Calculated properties

## tetragonal SrLa4Te5 [I4/m, tetragonal]
r2SCAN+rVV10 results
total magnetic moment per atom: 0.00 μB per atom

## monoclinic Ba8Bi4O3 [C2, monoclinic]
r2SCAN+rVV10 results
total magnetic moment per atom: 0.07 μB per atom

## orthorhombic Sr3Ag11 [Immm, orthorhombic]
PBEsol results
total magnetic moment per atom: 0.00 μB per atom

## trigonal CaSiTeO6 [P312, trigonal]
r2SCAN results
total magnetic moment per atom: 0.00 μB per atom

## tetragonal Mg2Au6Ga [P4_2/mnm, tetragonal]
r2SCAN results
total magnetic moment per atom: 0.00 μB per atom

## orthorhombic Nd4As3Te [Cmmm, orthorhombic]
r2SCAN+rVV10 results
remark: 4f moments left out
total magnetic moment per atom: 0.00 μB per atom

## orthorhombic Ca2Ga2O5 [Pbca, orthorhombic]
HSE06 results
total magnetic moment per atom: 0.00 μB per atom

## orthorhombic BaLaSi2 [Cmcm, orthorhombic]
r2SCAN results
total magnetic moment per atom: 0.00 μB per atom

## orthorhombic LiNiAsO4 [Imma, orthorhombic]
r2SCAN+U results
total magnetic moment per atom: 0.00 μB per atom

## rhombohedral Y2Zn17 [R-3m, rhombohedral]
r2SCAN results
total magnetic moment per atom: 0.00 μB per atom

## Ti3Co4Zn [R-3m]
r2SCAN results
total magnetic moment per atom: 0.25 μB per atom

## PbTiS2 [R-3m]
r2SCAN results
remark: the magnetic order is undecided
total magnetic moment per atom: 0.12 μB per atom

## orthorhombic Nd2PdGe3 [Pmm2, orthorhombic]
r2SCAN results
remark: 4f moments left out
total magnetic moment per atom: 0.00 μB per atom

## rhombohedral Ti5C4N [R-3m, rhombohedral]
r2SCAN+rVV10 results
total magnetic moment per atom: 0.00 μB per atom

## orthorhombic Ti4AlC2 [Cmcm, orthorhombic]
r2SCAN results
total magnetic moment per atom: 0.00 μB per atom

## trigonal GeSb4S4 [P-3m1, trigonal]
r2SCAN+D4 results
total magnetic moment per atom: 0.00 μB per atom

## orthorhombic Co2Ge [Pnma, orthorhombic]
r2SCAN results
remark: the magnetic order is undecided
total magnetic moment per atom: 0.57 μB per atom

## tetragonal Ag6Zn7 [I4/mmm, tetragonal]
PBEsol results
total magnetic moment per atom: 0.00 μB per atom

## Mo3Mn3C [Fd-3m]
r2SCAN results
total magnetic moment per atom: 0.41 μB per atom

## monoclinic PrGaTe2 [P2_1/m, monoclinic]
r2SCAN+rVV10 results
remark: 4f moments left out
total magnetic moment per atom: 0.00 μB per atom

## monoclinic AlV3O9 [C2/c, monoclinic]
r2SCAN+U results
total magnetic moment per atom: 0.00 μB per atom

## trigonal BiInTe [P-3m1, trigonal]
HSE06 results
total magnetic moment per atom: 0.00 μB per atom

## tetragonal Ca2ZnGa7 [P-4m2, tetragonal]
r2SCAN results
total magnetic moment per atom: 0.00 μB per atom

## monoclinic TiSe3 [P2_1/m, monoclinic]
r2SCAN+rVV10 results
total magnetic moment per atom: 0.00 μB per atom